HfNb₂WN₂ (space group P4mm), point defect S_N (next to 4 Hf, 1 Nb and 1 W), substitution level 1/8 / PBEsol / electronic density of states near the Fermi level (within about 0.4 eV) 0.662 states/eV per atom
Ta₃GaC (space group Cmcm) / r2SCAN+SOC / electronic density of states near the Fermi level (within about 0.4 eV) 0.327 states/eV per atom